Cl_i in a-In2O3, site average | HISS (remark: a learned potential made the glass; not checked against measurements; a lower hop is often missed; one hop doesn't show how mobile it is) | lowest single-hop barrier (charge -1, Cl moves to another place) 1.86 eV
H interstitial in amorphous In-W-O (In:W = 5:1), site average | r²SCAN (remark: a learned potential made the glass; not checked against measurements) | lowest single-hop barrier (charge +1, the proton moves to another O) 0.78 eV
O-site vacancy in 2:1 Sn:Zn amorphous oxide (cation atomic ratio), mean value for 3 oxygen sites, each 3-fold coordinated by tin | HSE06 (remark: a learned potential made the glass; not checked against measurements) | lowest single-hop barrier (charge +2, the vacancy moves) 0.45 eV
one F atom replacing one O atom in amorphous In-Ga-Zn oxide (In:Ga:Zn atomic ratio 1:3:6), site average | HISS (remark: a learned potential made the glass; not checked against measurements; a lower hop is often missed; one hop doesn't show how mobile it is) | lowest single-hop barrier (charge +1, F moves to another place) 1.44 eV
interstitial O in amorphous Ga-Zn oxide (Ga:Zn = 1:1), mean over sites | HSE06 (relaxed in HSE06) (remark: a learned potential made the glass; not checked against measurements; it may sooner change its charge at most sites; a lower hop is often missed) | lowest single-hop barrier (charge 0, the O-O bond passes to another pair of O) 1.40 eV
interstitial H in amorphous In-Al-Zn oxide (In:Al:Zn = 3:1:2), mean over 6 sites with 1 In + 1 Zn around the site | HSE06 (remark: a learned potential made the glass; not checked against measurements; in r2SCAN it would probably ionise first at some sites) | lowest single-hop barrier (charge -1, H moves among the metals) 0.65 eV
amorphous indium gallium zinc oxide (In:Ga:Zn = 2:1:2 in atomic ratio) with interstitial fluorine, site average | r²SCAN (remark: a learned potential made the glass; not checked against measurements; a lower hop is often missed; one hop doesn't show how mobile it is) | lowest single-hop barrier (charge -1, F moves to another place) 0.77 eV
H interstitial defect in a-In-Ga-Sn-Zn-O (In:Ga:Sn:Zn = 2:1:1:2 at.), site average | HSE06 (relaxed in HSE06) (remark: a learned potential made the glass; not checked against measurements) | lowest single-hop barrier (charge +1, the proton moves to another O) 0.76 eV
amorphous indium magnesium zinc oxide (In:Mg:Zn = 3:1:2 in atomic ratio) with interstitial hydrogen, site average | DD-PBE0 (remark: a learned potential made the glass; not checked against measurements; in r2SCAN it would probably ionise first at some sites) | lowest single-hop barrier (charge -1, H moves among the metals) 0.74 eV
amorphous indium gallium zinc oxide (In:Ga:Zn = 3:1:1 in atomic ratio) with interstitial oxygen, site average | HISS (remark: a learned potential made the glass; not checked against measurements; it may sooner change its charge at most sites; a lower hop is often missed) | lowest single-hop barrier (charge -2, the spare oxide ion moves on) 0.96 eV | lowest single-hop barrier (charge 0, the O-O bond passes to another pair of O) 1.75 eV
amorphous indium silicon zinc oxide (In:Si:Zn = 3:1:2 in atomic ratio) with interstitial hydrogen, site average | HSE06 (remark: a learned potential made the glass; not checked against measurements; in r2SCAN it would probably ionise first at some sites) | lowest single-hop barrier (charge -1, H moves among the metals) 0.85 eV
amorphous indium gallium zinc oxide (In:Ga:Zn = 3:2:1 in atomic ratio) with interstitial oxygen, mean over 4 sites with 2 In + 1 Ga around the defect's anion | HSE06 (remark: a learned potential made the glass; not checked against measurements; it may sooner change its charge at some sites; a lower hop is often missed) | lowest single-hop barrier (charge -2, the spare oxide ion moves on) 0.72 eV
(N2)_i in amorphous In–Ga–Zn–O (In:Ga:Zn = 10:1:1), mean over near-void sites | DD-PBE0 (remark: a learned potential made the glass; not checked against measurements; a lower hop is often missed; one hop doesn't show how mobile it is) | lowest single-hop barrier (charge 0, N2 moves to another place) 1.31 eV
amorphous indium gallium zinc oxide (In:Ga:Zn = 5:1:6 in atomic ratio) with interstitial oxygen, site average | HSE06 (relaxed in HSE06) (remark: a learned potential made the glass; not checked against measurements; it may sooner change its charge at most sites; a lower hop is often missed) | lowest single-hop barrier (charge 0, the O-O bond passes to another pair of O) 1.47 eV
amorphous indium tin zinc oxide (In:Sn:Zn = 3:1:2 in atomic ratio) with interstitial hydrogen, site average | DD-PBE0 (remark: a learned potential made the glass; not checked against measurements; only 6 of 18 sites gave a value; in r2SCAN it would probably ionise first at some sites; a larger cell would probably lower r2SCAN's barrier at most sites) | lowest single-hop barrier (charge -1, from H on metal to a hydroxyl) 0.86 eV
O interstitial in amorphous Ga-Zn-O (Ga:Zn = 5:1), site average | DD-PBE0 (remark: a learned potential made the glass; not checked against measurements; it may sooner change its charge at most sites; a lower hop is often missed) | lowest single-hop barrier (charge 0, the O-O bond passes to another pair of O) 1.53 eV